Calculated properties

[HSE06+D3] monoclinic Ge1 H2 Mg1 O4 in P2₁: formation energy = -1.8 eV per atom
[r²SCAN+U] monoclinic Co1 Na1 O4 Ta1 in P2₁/c: formation energy = -2.4 eV per atom
[r²SCAN] L21 Co₂FeSn: formation energy = -0.1 eV per atom
[r²SCAN] tetragonal N4 Ti5 in I4/m: formation energy = -1.8 eV per atom
[r²SCAN] rhombohedral strontium acetylide in R3̄m: formation energy = 0.3 eV per atom; vs lab value: SrC2 (tetragonal, I4/mmm): formation enthalpy -84 kJ/mol
[r²SCAN+rVV10] monoclinic Ba2 Ga1 Se3 in P2₁: formation energy = -1.8 eV per atom
[r²SCAN] monoclinic O2 Sc1 Zn1 in P2/m: formation energy = -2.6 eV per atom
[r²SCAN] monoclinic Cu3 Ru3 Ti4 in P2/m: formation energy = -0.4 eV per atom
[r²SCAN+rVV10] triclinic Ge7 Rb7 Si1 Te12 Tl1 in P1: formation energy = -0.5 eV per atom
[r²SCAN+U] monoclinic Cr2 F11 Na1 O1 W2 in C2: formation energy = -2.7 eV per atom
[r²SCAN+U] CoSc2ZrO6 in Ibca: formation energy = -3.3 eV per atom
[r²SCAN] tetragonal Al1 Mn2 Pt1 in I4/mmm: formation energy = -0.5 eV per atom
[r²SCAN] NbMnC in P4/nmm: formation energy = -0.4 eV per atom
[r²SCAN+rVV10] trigonal Ag1 F3 Ge1 in P3: formation energy = -1.9 eV per atom
[r²SCAN] orthorhombic Ca3 Ga1 La1 Sb4 in Pca2₁: formation energy = -1.1 eV per atom
[r²SCAN] triclinic Cu2 In1 La1 O5 in P1: formation energy = -1.8 eV per atom